Zr6CO2(10-10) slab (No. 162), 19.5 Å thick film | r²SCAN | E_vac − EF 3.07 eV
VW2Si6 (I4/mmm), (110) surface, 4.5 Å film | vdW-DF3-opt1 | E_vac − EF 4.51 eV
Y3Pt2AgIn3 (P-62m), (10-10) surface, 13.3 Å film | TM | E_vac − EF 3.53 eV
Ba2PtCuZn6 (R-3m), (11-20) surface, 9.9 Å film | HSE06 | E_vac − EF 3.28 eV
TiRuRhZn(1 1 0) slab (No. 216), 4.3 Å thick film | r²SCAN+SOC | E_vac − EF 4.55 eV
MnPd4 (I4/m), (001) surface, 5.9 Å film | vdW-DF-C09 (remark: not the ground state; doubtful) | E_vac − EF 4.94 eV
CoAgCu4 (P4mm), (110) surface, 3.7 Å film | HSE06 | E_vac − EF 4.55 eV
CaZn2Si2(1 0 0) slab (No. 139), 8.3 Å thick film | PBEsol | E_vac − EF 3.76 eV
V3WCr(1 1 0) slab (No. 12), 8.7 Å thick film | PBEsol | E_vac − EF 3.94 eV
Ba4AuAg2(1 1 0) slab (No. 12), 13.8 Å thick film | PBEsol | E_vac − EF 2.41 eV
Y6In3O2(1 0 1) slab (No. 139), 13.7 Å thick film | HSE06 | E_vac − EF 2.62 eV
Sc2NO (C2/c), (010) surface, 12.5 Å film | PBEsol | E_vac − EF 2.68 eV
ZrTa2Al4(1 0 1) slab (No. 139), 4.2 Å thick film | r²SCAN | E_vac − EF 4.54 eV
ZrTa2NbN4(11-20) slab (No. 187), 7.5 Å thick film | PBEsol | E_vac − EF 4.02 eV
Ta3Pd(1 0 0) slab (No. 65), 5.2 Å thick film | HSE12s | E_vac − EF 3.82 eV
NbV6Mo2, (001) thin film, ca. 9 Å thick, in the ordered crystal's own setting, outermost V sites occupied by Ta | r²SCAN | E_vac − EF 3.60 eV
Hf3RuZn2 (P4/mmm), (110) surface, 9.1 Å film | r²SCAN+SOC | E_vac − EF 4.36 eV
La3Ni2Si3 (Cmcm), (010) surface, 10.9 Å film | PBEsol | E_vac − EF 3.06 eV
UNi2P2(1 0 0) slab (No. 139), 5.6 Å thick film | PBEsol+SOC (remark: doubtful) | E_vac − EF 4.06 eV
Ba4Sr3Ca2 (C2/m), (010) surface, 6.7 Å film | r²SCAN+SOC | E_vac − EF 2.44 eV
TiNb3CN3(11-20) slab (No. 160), 7.7 Å thick film | HSE06 | E_vac − EF 3.45 eV
Mg3Pd(11-20) slab (No. 194), 6.9 Å thick film | SCAN+rVV10 | E_vac − EF 4.00 eV
Hf4S5SeTe2 (No. 6), 2D sheet, 1-layer slab | LDA (remark: doubtful) | E_vac − EF 5.13 eV
Ca2ScO3, (001) thin film, film thickness ~10 Å, {110}-oriented with respect to the parent cubic axes | HSE06 | E_vac − EF 3.41 eV
CoNi2Sn4(1 1 0) slab (No. 12), 3.8 Å thick film | r²SCAN+rVV10 | E_vac − EF 4.57 eV
VPdS2 (P-6m2), (11-20) surface, 7.7 Å film | r²SCAN | E_vac − EF 4.68 eV
BaScP(1 0 1) slab (No. 129), 7.8 Å thick film | LDA | E_vac − EF 1.24 eV
CrPd2Au6 (C2/m), (010) surface, 4.0 Å film | r²SCAN (remark: not the ground state) | E_vac − EF 5.15 eV
Nb3WMo2, (001) thin film, slab thickness ca. 14 Å, Miller indices {110} in the underlying cubic lattice, Ta substitution at the outermost Mo positions | r²SCAN | E_vac − EF 4.72 eV
VSiO3(0 0 1) slab (No. 15), 9.9 Å thick film | PBEsol (remark: not the ground state) | E_vac − EF 4.33 eV
CaAg2Zn2(1 0 0) slab (No. 139), 6.3 Å thick film | r²SCAN+D3(BJ) | E_vac − EF 3.75 eV
Mg2ScPd2(0001) slab (No. 164), 11.0 Å thick film | rev-vdW-DF2 (remark: doubtful) | E_vac − EF 3.36 eV